DFT results

Task: estimate the r2SCAN+rVV10 with HSE06 band edges result for orthorhombic CuSe₂(001) on tetragonal YVO₄(110) (remark: this method failed a lab check: a barrier's change between two metals on one substrate).
Answer: n-type SBH 0.903 eV and p-type SBH 3.55 eV

Q: What does r2SCAN with HSE06 band edges give for the Ga₂AsSb(001)–HfSi₂ interface (remark: this method failed a lab check: a barrier's change between two contacts on one III–V crystal; this method failed a lab check: a barrier's change between two nitrides or other such compounds on Si or Ge)?
A: The n-type SBH is 0.0324 eV and the p-type SBH is 0.379 eV.

Task: estimate the r2SCAN+rVV10 with HSE06 band edges result for cubic AcH₂(110) on rhombohedral Ba₂BiSbO₆(112̄0) (remark: this method failed a lab check: a barrier's change between two metals on one substrate).
Answer: n-type SBH -0.104 eV and p-type SBH 2.81 eV

Q: What does r2SCAN with HSE06 band edges give for the GaP(001)–Er interface (remark: this method failed a lab check: a barrier's change between two contacts on one III–V crystal; this method failed a lab check: a barrier's change between two nitrides or other such compounds on Si or Ge; 4f levels left out)?
A: The n-type SBH is 0.743 eV and the p-type SBH is 1.49 eV.

Q: What does r2SCAN+rVV10 with HSE06 band edges give for cubic VRh₃(110) on orthorhombic Y₃TaO₇(100), lattice match 2 (remark: this method failed a lab check: a barrier's change between two metals on one substrate)?
A: The n-type SBH is 1.67 eV and the p-type SBH is 3.40 eV.

Q: What does r2SCAN with HSE06 band edges give for Na on ZnTe(110) (remark: this method failed a lab check: a barrier's change between two contacts on one III–V crystal; this method failed a lab check: a barrier's change between two nitrides or other such compounds on Si or Ge)?
A: The n-type SBH is 0.467 eV and the p-type SBH is 1.49 eV.

Q: What does r2SCAN with HSE06 band edges give for the Ge(110)–Cr₃Si interface?
A: The n-type SBH is 0.459 eV and the p-type SBH is 0.194 eV.

Task: estimate the r2SCAN+rVV10 with HSE06 band edges result for cubic Cs(110) on cubic GaN(110) (remark: this method failed a lab check: a barrier's change between two metals on one substrate).
Answer: n-type SBH 0.0789 eV and p-type SBH 2.92 eV
When Cs on GaN is measured, the Schottky barrier for electrons is 0.14 eV (Ga flux and annealed surface, I-V) and the Schottky barrier for holes is 3.2 eV (single crystal, (0001) face, photoemission spectroscopy).

Task: estimate the r2SCAN+rVV10 with HSE06 band edges result for hexagonal PtSb(101̄0) on tetragonal ZnSnP₂(101) (remark: this method failed a lab check: a barrier's change between two metals on one substrate).
Answer: n-type SBH 0.826 eV and p-type SBH 0.891 eV

Task: estimate the r2SCAN+rVV10 with HSE06 band edges result for Pm-3n Nb3Sn(100) on I-42d CaGeN2(001) (remark: this method failed a lab check: a barrier's change between two metals on one substrate).
Answer: n-type SBH 1.57 eV and p-type SBH 2.44 eV

Task: estimate the r2SCAN+rVV10 with HSE06 band edges result for cubic Na(110) on rhombohedral Ag₃AsSe₃(112̄0) (remark: this method failed a lab check: a barrier's change between two metals on one substrate).
Answer: n-type SBH 0.199 eV and p-type SBH 1.15 eV

Task: estimate the r2SCAN with HSE06 band edges result for IrGe on AlAs(001) (remark: this method failed a lab check: a barrier's change between two contacts on one III–V crystal; this method failed a lab check: a barrier's change between two nitrides or other such compounds on Si or Ge).
Answer: n-type SBH 0.994 eV and p-type SBH 0.999 eV

Q: What does r2SCAN+rVV10 with HSE06 band edges give for a Ta(110)/Sr-terminated SrZrO₃(101) stack?
A: The n-type SBH is 0.634 eV.

Q: What does r2SCAN+rVV10 with HSE06 band edges give for I41/amd Mo2N(101) on Pbca HfO2(011) (remark: this method failed a lab check: a barrier's change between two metals on one substrate)?
A: The n-type SBH is 1.67 eV and the p-type SBH is 4.34 eV.

Q: What does r2SCAN+rVV10 with HSE06 band edges give for CuAu(101) on HfSiO4(101) (zircon structure)?
A: The n-type SBH is 4.13 eV.

Task: estimate the r2SCAN+rVV10 with HSE06 band edges result for rhombohedral Pd₂₀Te₇(011̄2) on tetragonal HgCdTe₂(100) [zincblende (110)] (remark: this method failed a lab check: a barrier's change between two metals on one substrate).
Answer: n-type SBH 0.0122 eV and p-type SBH 0.420 eV

Task: estimate the r2SCAN+rVV10 with HSE06 band edges result for cubic Au(110) on orthorhombic GeS(001), lattice match 3 (remark: this method failed a lab check: a barrier's change between two metals on one substrate).
Answer: n-type SBH 1.22 eV and p-type SBH 0.469 eV

Task: estimate the r2SCAN+rVV10 with HSE06 band edges result for the RhTe₂/monolayer GaTe junction (remark: this method failed a lab check: a barrier's change between two contacts, against spectra).
Answer: n-type SBH 1.03 eV and p-type SBH 1.09 eV

Q: What does r2SCAN with HSE06 band edges give for the Cd₂SeTe(110)–K interface (remark: this method failed a lab check: a barrier's change between two contacts on one III–V crystal; this method failed a lab check: a barrier's change between two nitrides or other such compounds on Si or Ge)?
A: The n-type SBH is -0.0537 eV and the p-type SBH is 1.15 eV.

Task: estimate the r2SCAN with HSE06 band edges result for the In₂AsP(001)–Cr interface (remark: this method failed a lab check: a barrier's change between two contacts on one III–V crystal; this method failed a lab check: a barrier's change between two nitrides or other such compounds on Si or Ge).
Answer: n-type SBH 0.0527 eV and p-type SBH 0.698 eV

Task: estimate the r2SCAN with HSE06 band edges result for the InP(001)–Tb interface (remark: this method failed a lab check: a barrier's change between two contacts on one III–V crystal; this method failed a lab check: a barrier's change between two nitrides or other such compounds on Si or Ge; 4f levels left out).
Answer: n-type SBH -0.0271 eV and p-type SBH 1.36 eV

Q: What does r2SCAN with HSE06 band edges give for Zr5Si3 on SiGe(110)?
A: The n-type SBH is 0.616 eV and the p-type SBH is 0.418 eV.

Q: What does r2SCAN+rVV10 with HSE06 band edges give for hexagonal Zr₅Ge₃(101̄0) on orthorhombic LaGaO₃(100) (remark: this method failed a lab check: a barrier's change between two metals on one substrate)?
A: The n-type SBH is 1.83 eV and the p-type SBH is 3.67 eV.

Task: estimate the r2SCAN+rVV10 with HSE06 band edges result for Ga(010) on BaO-ended BaTiO3(001) (cubic perovskite structure).
Answer: n-type SBH 1.41 eV

Q: What does r2SCAN+rVV10 with HSE06 band edges give for monoclinic Pt₅Se₄(001) on cubic GaN(100), lattice match 2 (remark: this method failed a lab check: a barrier's change between two metals on one substrate)?
A: The n-type SBH is 1.35 eV and the p-type SBH is 1.65 eV.

Task: estimate the r2SCAN+rVV10 with HSE06 band edges result for tetragonal Nb₄O₅(100) on cubic CdS(110) (remark: this method failed a lab check: a barrier's change between two metals on one substrate).
Answer: n-type SBH 0.0156 eV and p-type SBH 2.09 eV

Task: estimate the r2SCAN+rVV10 with HSE06 band edges result for orthorhombic TiSi(001) on hexagonal LiO(101̄0) (remark: this method failed a lab check: a barrier's change between two metals on one substrate).
Answer: n-type SBH 2.44 eV and p-type SBH 1.93 eV

Q: What does r2SCAN+rVV10 with HSE06 band edges give for tetragonal NbGa₃(101) on monoclinic Al₂Ge₂O₇(100) (remark: this method failed a lab check: a barrier's change between two metals on one substrate)?
A: The n-type SBH is 1.36 eV and the p-type SBH is 4.30 eV.

Q: What does r2SCAN with HSE06 band edges give for the AlGaAs₂(001)–Pt interface (remark: this method failed a lab check: a barrier's change between two contacts on one III–V crystal; this method failed a lab check: a barrier's change between two nitrides or other such compounds on Si or Ge)?
A: The n-type SBH is 1.04 eV and the p-type SBH is 0.704 eV.

Q: What does r2SCAN+rVV10 with HSE06 band edges give for monolayer MoSi2N4 on Au(100) (remark: this method failed a lab check: a barrier's change between two contacts, against spectra)?
A: The n-type SBH is 0.880 eV and the p-type SBH is 1.50 eV.

Q: What does r2SCAN+rVV10 with HSE06 band edges give for hexagonal Zr(101̄1) on cubic CdS(110) (remark: this method failed a lab check: a barrier's change between two metals on one substrate)?
A: The n-type SBH is -0.0428 eV and the p-type SBH is 2.15 eV.

Task: estimate the r2SCAN+rVV10 with HSE06 band edges result for Pnma Ni2Si(100) on Pnma Sb2S3(101) (remark: this method failed a lab check: a barrier's change between two metals on one substrate).
Answer: n-type SBH 0.775 eV and p-type SBH 1.01 eV